Simulation summary

compound	space group	theory	result
tetragonal Y2MgInN	P4/mmm	r²SCAN	reflectivity for light of wavelength 450 nm 45 %; reflectivity for light of wavelength 550 nm 43 %; reflectivity for light of wavelength 633 nm 42 %; reflectivity for light of wavelength 650 nm 42 %
Li3CeU2S6	C2/m	HSE06	computed direct gap Eg^dir 0.40 eV
Mg2PdAl	P63/mmc	r²SCAN	density of states at the Fermi energy 0.28 per eV per atom
tetragonal Sr2Cu3AgAs4	P-4m2	r²SCAN	CIELAB lightness L* 63; a* value -1; colour coordinate b* -5; chroma (C*ab) 5